formula  symmetry  case  theory  result
trigonal LiNiPO$_4$·3H$_2$O  P3  -  r²SCAN+U+rVV10  crystal density 2.83 g/cc
tetragonal AlCu$_2$GaTe$_4$  I$\bar{4}$  -  r²SCAN+rVV10  net magnetic moment μ 0.00 μB/atom
monoclinic F$_7$MnSb  C2/m  -  r²SCAN+rVV10  atomic volume 16.6 Å³/atom
hexagonal NiPPa  P$\bar{6}$m2  -  r2SCAN  formation energy from the elements -1.17 eV/atom
SmAgTe2  P-3m1  -  r2SCAN  crystal density 7.17 g/cc; energy relative to competing phases 16 meV/atom
hexagonal Be$_3$OsW$_2$  P6$_3$/mmc  -  r2SCAN  theoretical bandgap 0.00 eV
hexagonal BiTeZr$_2$  P$\bar{6}$m2  -  r2SCAN  formation energy from the elements -0.67 eV/atom
rhombohedral RuY$_2$Zn$_3$  R$\bar{3}$m  compare: mixture  PBEsol  V$_0$ (PBEsol) 17.65 Å³/atom; energy of formation ΔE$_f$ (GGA-PBEsol) -0.388 eV/atom
triclinic (C$_2$H$_7$N)(C$_2$N$_2$S$_4$)  P1  -  r²SCAN+D4  crystal density 1.43 g/cc
tetragonal Cu$_2$Mn$_3$Pt$_5$  P4/m  -  r2SCAN  atomic volume 14.2 Å³/atom
orthorhombic CsFeTe$_3$Zn  Pmm2  -  r²SCAN linear response  spin-wave bandwidth (linear response) 140 meV; paramagnetic Curie temperature θ$_p$ from linear-response theory -973 K; magnon velocity from linear response 69.5 km/s
CuCrF6  P-1  -  HSE06  net magnetic moment μ 0.38 μB/atom